Computed values

Calculations on the gas-phase dissociation ZrCl3(OAc)⁺ → ZrCl3 + OAc⁺ (rearranged) with ωB97M-V//ωB97X-D3(BJ) (remark: not checked against measurements) yield a 0 K dissociation energy of 2.65 eV. With transition-state theory on rev-vdW-DF2//r2SCAN+rVV10 (no better than guessing on published processes), we obtain for the initial uptake of Si2Cl6 after the inhibitor (dimethylamino)trimethylsilane (100 Pa; a layer with a one-molecule gap in each cell wherever it stays) on Si(100)-(2×1), with one H on each dimer atom versus amorphous SiO2 with 4.1 OH per nm² (precursor at 10 Pa) (remark: this method missed its lab check on sticking probabilities; first steps on ideal surfaces, not a film's selectivity; one patch of a glass that a learned potential made; the limits are for a further step that takes 1 s or no time; the slab has a lower form; this approach missed its lab check on selectivity) a lower limit of the log10 uptake rate ratio (H-terminated Si/SiO2) at 250 °C of -4.6 and an upper bound on log₁₀[r_uptake(H-terminated Si)/r_uptake(SiO2)] at T = 250 °C of -1.5. With PBEsol at r2SCAN's lattice, we obtain for the H–O complex (H_i–O_i) in beta-Si3N4 (C1 geometry, q = +1) a H···A distance (A = nearest acceptor faced by the defect H, here N) of 1.968 Å and an O–H bond length at the defect of 1.000 Å. With transition-state theory on HSE06-D3(BJ)//r2SCAN+rVV10, we obtain for the reaction [C2H3O2]* + RuCp2 → C5H5* + [C2H3O2]Ru(C5H5) (RuCp2 = bis(cyclopentadienyl)ruthenium) at a full inhibitor layer of acetic acid (bound by AcOH + OH* → C2H3O2* + H2O; 3.4 per nm²), less one molecule per cell, on OH-terminated amorphous SiO2 (4.1 OH nm⁻²) (supercell area 1.45 nm², p_gas = 10 Pa) (remark: not checked against measurements; from a constrained structure, not a true saddle; one patch of a glass that a learned potential made; the slab has a lower form; with estimated vibrations) a log10 of the net rate per site in s⁻¹ at 150 °C, ignoring competing reactions of -31.9, a log10 of the net rate per site in s⁻¹ at 250 °C, ignoring competing reactions of -26.0 and a log10 of the net rate per site in s⁻¹ at 350 °C, ignoring competing reactions of -21.9. Calculations on substitutional N on the O site in amorphous Ga-Zn-O (Ga:Zn = 1:2) (at an O position whose bonds measured 1.83 and 1.85 Å to Ga and 1.99 Å to Zn before the defect was introduced) with HISS (remark: a learned potential made the glass; not checked against measurements, and a related check on crystals missed; one site in one model) yield a (-/+) defect level below the bottom of the conduction band of 1.99 eV and a (-/+) defect level above the top of the valence band of 1.70 eV. Calculations on oxygen vacancy near the a-HfO2/a-InGaZnO4 interface (5.7 Å into the amorphous HfO2 from interface 1, total charge +2, reaction: H in the O vacancy + H on a nearby anion → the vacancy + H2) with DFT-r2SCAN (remark: one path at one site in one model; the reactants have a lower arrangement; the products have a lower arrangement; not checked against measurements) yield a reaction energy (negative = exothermic) of 0.10 eV. With DLPNO-CCSD(T)/CBS//B3LYP-D4 plus ωB97M-V/SMD solvation with no outer waters, we obtain for the aqueous 1:1 reaction between [Si(C2O4)(OH)4]²⁻ and neutral C2H2O4 yielding [Si(C2O4)2(OH)2]²⁻ with loss of 2 H2O (ligand, in any protonation state: oxalate) (remark: not checked against measurements, and ωB97M-V/SMD's mean absolute error on binding constants is 8.1 log units) a log10 equilibrium constant (25 °C) of 19.3. Calculations on the Al–vacancy complex (AlSi–VSi) in diamond cubic Si (spin-1 center with charge -1, near-D3d configuration) with PBEsol on HSE06 geometries (remark: the ground state is unsure) yield a summed spin population Σρ(Al) of 0.06 electrons and a summed spin population Σρ(Si) of 1.94 electrons. Calculations on the elementary step MoO2Cl2* → MoOCl2* + O* on O-covered Mo(110) with 10.7 preadsorbed O atoms per nm² (1.12 nm² of surface per periodic cell) with RPBE//rev-vdW-DF2 (remark: the layer has a lower arrangement that the search missed; the barrier may be far too high, as the path may not begin at the reactant's lowest pose; the layer rearranges into a higher form than its reference, and a lower one may exist) yield a transition-state energy relative to the gas-phase reactant of -0.02 eV and an ETS(covered) − ETS(clean), both relative to the gas phase of 2.79 eV. With ωB97X-D3(BJ), we obtain for the ligand-exchange pathway from SiHCl3 + AlH(CH3)2 to SiH2Cl2 + Al(CH3)2Cl in the gas phase a ΔS_rxn at 298 K and 1 bar of 4.9 J/(mol K) and a zero-point energy difference (products minus reactants) of 4.9 kJ/mol. Calculations on an isolated pair of neutral Sc and Hg atoms (lowest electronic state found, the interaction energy over the bare nuclei's repulsion) with scalar-relativistic r2SCAN (remark: not checked against measurements) yield a screening function φ(0.7 Å) of 0.0211, a screening function φ(0.8 Å) of 0.0143, a screening function φ(0.9 Å) of 0.00995, a screening function φ(1 Å) of 0.00705, a screening function φ(1.1 Å) of 0.00506 and a screening function φ(1.2 Å) of 0.00366. With harmonic transition-state theory on RPBE//rev-vdW-DF2, we obtain for C2H2* → 2 CH* on Al/Ir-terminated IrAl(110) a log₁₀ of the forward rate constant kf (s⁻¹) at 200 °C of -7.7, a log₁₀ of the forward rate constant kf (s⁻¹) at 300 °C of -4.1, a log₁₀ of the forward rate constant kf (s⁻¹) at 400 °C of -1.5, a log10 of the backward rate constant in site⁻¹ s⁻¹ at 300 °C and unit coverages of 3.4 and a log10 of the reactive sticking coefficient at 300 °C of -3.5.